First-principles data

When a Bi dopant on a Ge site in melilite-type Ba2FeGe2O7 (1 of 8 replaced) is calculated with DFT (PBEsol), the total magnetic moment per cell is 17 Bohr magnetons and the largest atomic spin magnetic moment is 3.385 Bohr magnetons. We ran DFT (r2SCAN) on Fe substituting for Ga in chalcopyrite AgGaS2 [I-42d] (1 in 8) and found that its total magnetic moment per cell is 5 Bohr magnetons and its largest atomic spin magnetic moment is 3.670 Bohr magnetons. When the neutral Cu vacancy (site 1 of 2) in AgCu2BiF8 (silver copper bismuth fluoride) [I-4, tetragonal] (24 atoms per supercell) is calculated with DFT (r2SCAN) (remark: doubtful), the total magnetic moment per cell is 3 Bohr magnetons. When a neutral Cd vacancy (next to 4 S and 2 Se) in Cd3ZnS2Se2 [Amm2] (32-atom cell) is calculated with DFT (PBEsol) (remark: doubtful: the moment doesn't fit the electron count, so bands are partly filled on this k-mesh), the total magnetic moment per cell is 0.836 Bohr magnetons and the largest atomic spin magnetic moment is 0.200 Bohr magnetons. We ran DFT (PBEsol) on a Si dopant on a P site in Na3InP2O8 [C2/m, monoclinic] (1 of 8 replaced) and found that its total magnetic moment per cell is 0.999 Bohr magnetons and its largest atomic spin magnetic moment is 0.371 Bohr magnetons. When a Pd dopant on a Co site in intermetallic RuFeCoGa [F-43m, cubic] (1 of 8 replaced) is calculated with DFT (PBEsol) (remark: doubtful: two programs disagree under PBEsol), the total magnetic moment per cell is 35.1 Bohr magnetons. We ran DFT (r2SCAN) on Sc substituting for W in wolframite-type MgWO4 [P2/c] (1 in 4) and found that its total magnetic moment per cell is 3.001 Bohr magnetons and its largest atomic spin magnetic moment is 0.687 Bohr magnetons. We ran BEEF-vdW on neutral Ir on the Co site in intermetallic W2Ir3Co3 [P-6m2, hexagonal] (24 atoms per supercell) (remark: doubtful) and found that its total magnetic moment per cell is 4.682 Bohr magnetons. We ran DFT (PBEsol) on a Co dopant on an Al site in CuAlSTe [I212121, orthorhombic] (1 of 8 replaced) (remark: doubtful: the moment doesn't fit the electron count, so bands are partly filled on this k-mesh) and found that its total magnetic moment per cell is 2.583 Bohr magnetons and its largest atomic spin magnetic moment is 1.749 Bohr magnetons. When Br substituting for Te (site 2 of 5) in WMo3Se3Te5 [P1] (1 in 10) is calculated with DFT (PBEsol) (remark: doubtful), the total magnetic moment per cell is 0.244 Bohr magnetons and the largest atomic spin magnetic moment is 0.078 Bohr magnetons. When a Cu dopant on a Si site in orthorhombic silicon diselenide (1 of 12 replaced) is calculated with rVV10, the total magnetic moment per cell is 1 Bohr magnetons and the largest atomic spin magnetic moment is 0.168 Bohr magnetons. We ran DFT (r2SCAN) on a neutral Co vacancy in IrCo [I41/amd] (36-atom cell) (remark: doubtful) and found that its total magnetic moment per cell is 31.64 Bohr magnetons. When Ag substituting for Mg (site 1 of 3) in Mg3SeTe2 [Cc] (1 in 18) is calculated with DFT (LDA) (remark: doubtful: the moment doesn't fit the electron count, so bands are partly filled on this k-mesh), the total magnetic moment per cell is 0.895 Bohr magnetons and the largest atomic spin magnetic moment is 0.246 Bohr magnetons. When a neutral C interstitial in SnGe2C [P-6m2] (32-atom cell) is calculated with hybrid DFT (HSE06) (remark: doubtful: the run may have ended in a false, metastable or unconverged electronic or spin state), the total magnetic moment per cell is 0.500 Bohr magnetons. When a Fe dopant on a Sc site (site 2 of 2) in Sc2PbZrO6 (scandium lead zirconium oxide) [R3, rhombohedral] (1 of 8 replaced) is calculated with DFT (PBEsol), the total magnetic moment per cell is 5 Bohr magnetons and the largest atomic spin magnetic moment is 3.855 Bohr magnetons. When a Cd dopant on a Mn site in YMn3Al4O12 (yttrium manganese aluminum oxide) [Im-3, cubic] (1 of 6 replaced) is calculated with LDA+U (remark: not the ground state; doubtful), the total magnetic moment per cell is 19 Bohr magnetons.